Simulation summary

We ran HSE06@PBE on the (11-20) surface of Ca<sub>2</sub>NI (R-3m, #166) (3.8 Å thick layer) and found that its calculated E<sub>g</sub> (direct) is 2.286 eV.
We ran r²SCAN+rVV10 on a neutral Se vacancy defect (site 1 of 3) in Ti<sub>3</sub>LiSe<sub>6</sub> (P-3m1, #164) (30-atom host supercell, chemical potentials taken from the elemental phases) (remark: doubtful: it includes the strain energy of another functional's geometry) and found that its E<sub>f</sub> is 3.15 eV.